First-principles data

DFT (LDA) predicts that neutral interstitial F in monoclinic NaInGe$_2$O$_6$ [#15] (periodic cell with 40 atoms) has a total magnetization of the cell of 1 μ_B and a maximum local spin moment of 0.763 μ_B.

r2SCAN+rVV10 predicts that the (001) surface plane of monoclinic CuGaOS [#14] (14.7-Å-thick slab) has a surface energy of 0.85 J/m2.

DFT (r2SCAN) predicts that neutral interstitial Li in rhombohedral CsICl$_6$ [#166] (periodic cell with 32 atoms) (remark: doubtful: the cell's symmetry or starting geometry may have kept it from a lower structure) has a total magnetization of the cell of 1 μ_B and a maximum local spin moment of 0.162 μ_B.

PET-OMat-S (machine-learned potential) predicts that trigonal HfZrCN [#156] has a ΔE$_f$ of -1.43 eV atom⁻¹.

HSE12s gives the (001) surface plane of tetragonal Ti$_5$CN$_4$ [#139] (10.6-Å-thick slab) a near-Fermi-level density of states (DOS, window half-width ≈ 0.2 eV) of 0.398 states/eV per atom.

DFT (r2SCAN) gives a thin film exposing the (10$\bar{1}$0) face of Sc$_3$Pt$_2$Ga$_3$ (roughly 12 angstroms thick, using the ordered phase's crystallographic axes, outermost platinum atoms replaced by palladium) a WF of 3.56 eV.

hybrid DFT (HSE06) gives the (110) surface plane of tetragonal Be$_2$SeTe [#122] (9.5-Å-thick slab) a calculated VBM–CBM gap of 2.62 eV.

MACE-MPA-0 (machine-learned potential) gives a neutral vacancy on the Cs sublattice in orthorhombic CsCuZrSe$_3$ [#63] (36-atom supercell, elemental reference states) a defect formation energy of 2.09 eV.

DFT (PBEsol) gives a neutral Cu interstitial in Ba3In2O5Se [P4/mmm] (33-atom cell) a max. displacement of host atoms of 0.638 Å.

HISS predicts that Bi at the In position in triclinic Ba$_9$In$_4$N [#2] (1/8 substitution) has a near-Fermi-level density of states (DOS, window half-width ≈ 0.4 eV) of 0.785 states/eV per atom.

WC gives a thin film exposing the (010) face of CuInS$_2$ (roughly 8 angstroms thick, using the ordered phase's crystallographic axes, outermost sulfur atoms replaced by tellurium) an E$_{vac}$ − E$_{VBM}$ of 5.24 eV.

DFT (LDA) gives As at the Sn position in hexagonal Mn$_3$Sn [#194] (1/6 substitution) a near-Fermi-level density of states (DOS, window half-width ≈ 0.4 eV) of 1.181 states/eV per atom, a spin polarisation near the Fermi level of 19.91 %, a total magnetization of the cell of 31.3 μ_B and a maximum local spin moment of 1.919 μ_B.

DFT (r2SCAN) gives a neutral Sn-on-S antisite in rhombohedral CuSn$_2$SeS$_3$ [#166] (28-atom supercell, elemental reference states) a defect formation energy of 1.47 eV.

vdW-DF-cx gives a neutral Zr vacancy (16-fold site) in ZrIrAs [Imm2] (24-atom cell) a near-Fermi-level density of states (DOS, window half-width ≈ 0.4 eV) of 0.522 states/eV per atom.

DFT (PBEsol) predicts that Pt at the Au position (site 3 of 4) in tetragonal PdAu$_9$Ag$_2$ [#123] (1/36 substitution) has a near-Fermi-level density of states (DOS, window half-width ≈ 0.4 eV) of 0.301 states/eV per atom.

DFT (PBEsol) predicts that a thin film exposing the (110) face of Pd$_2$Au$_8$Ag (~8 Å thick, indexed on the ordered crystal's axes) has a near-Fermi-level density of states (DOS, window half-width ≈ 0.2 eV) of 0.313 states/eV per atom.

HISS+SOC gives a neutral vacancy on the O sublattice (site 1 of 3) in trigonal Ag$_6$Mo$_2$O$_7$F$_3$Cl [#156] (periodic cell with 38 atoms) a calculated largest spacing between adjacent energy levels near the Fermi level of 3.251 eV and a calculated HOMO-LUMO gap of 3.251 eV.

DFT (PBEsol) predicts that Cd at the Mn position in orthorhombic LaMnO$_3$ [#62] (1/8 substitution) has an energy of substitution of 1.73 eV.

DFT (r2SCAN) predicts that the (010) surface plane of orthorhombic SrCaMgP$_2$ [#36] (8.2-Å-thick slab) has a CBM depth below vacuum of 1.65 eV.

OFR2 gives cubic LuPo [#225] a near-Fermi-level density of states (DOS, window half-width ≈ 0.2 eV) of 0.708 states/eV per atom and a mean Fermi speed of 6.638 10⁵ m/s.

hybrid DFT (HSE06) predicts that Mo substituting for Co in CoNiSi [Pnma] (1 in 8) (remark: doubtful: it includes the strain energy of another functional's geometry) has an energy of substitution of 0.39 eV.

DFT (r2SCAN) gives Cu2TiSe3 [Cm] a unit cell dimension a of 6.889 Å, a b of 11.63 Å, a c lattice constant of 3.999 Å, a calculated density of 5.241 g/cc, an avg. NN distance r$_{NN}$ of 2.396 Å and a mean bond length at the Ti site for 4-fold coordination of 2.427 Å.

DFT (LDA) gives a neutral vacancy on the Sn sublattice in tetragonal SrPd$_2$SnAs [#129] (periodic cell with 30 atoms) a near-Fermi-level density of states (DOS, window half-width ≈ 0.4 eV) of 0.449 states/eV per atom.

hybrid DFT (HSE06) predicts that the (100) surface of Pb5Se2Te3 [Immm] (4.4 Å film) (remark: doubtful: the cell's symmetry or starting geometry may have kept it from a lower structure) has a z$_{max}$ − z$_{min}$ of the slab's atomic positions of 2.350 Å.

DFT (PBEsol) gives the (010) surface of UFeSi [Pnma] (3.8 Å film) a near-Fermi-level density of states (DOS, window half-width ≈ 0.2 eV) of 1.529 states/eV per atom.

r2SCAN+rVV10+SOC predicts that a two-dimensional crystal of monoclinic ZrPt$_2$Se$_4$Te$_2$ [#8] (2-layer-thick film) has a near-Fermi-level density of states (DOS, window half-width ≈ 0.2 eV) of 0.155 states/eV per atom.

N12 gives orthorhombic LuAlSi [#63] a near-Fermi-level density of states (DOS, window half-width ≈ 0.2 eV) of 0.278 states/eV per atom.

hybrid DFT (HSE06) gives the (001) surface plane of tetragonal GaO [#92] (9.0-Å-thick slab) a WF of 5.26 eV.

PET-MAD-S 1.6+D3(BJ) (machine-learned potential) gives tetragonal Zn$_2$STe [#122] a single-crystal elastic constant C44 of 39.54 GPa, a ν$_{VRH}$ of 0.300, a polycrystalline longitudinal sound velocity of 4.372 km/s, a transverse acoustic velocity v$_T$ in polycrystalline form of 2.337 km/s and a θ$_D$ from the mean sound velocity of 272.3 K.

PET-OMat-S (machine-learned potential) predicts that Co substituting for Al (next to 8 Al and 4 Mn) in Mn5Al8 [R3m] (1 in 16) has an energy of substitution of -0.37 eV.

r2SCAN+D3(BJ) gives In at the Ge position in chalcopyrite MgGeAs$_2$ (1/8 substitution) (remark: doubtful: it includes the strain energy of another functional's geometry) an energy of substitution of 0.39 eV.

DFT (r2SCAN) predicts that Rh substituting for Si in TaSi2 [P3112] (1 in 18) has a unit cell dimension a of 4.780 Å, a c lattice constant of 6.609 Å, an average distance from the dopant site to its 14 nearest neighbors of 2.835 Å and a relative change in volume per atom of 0.934 %.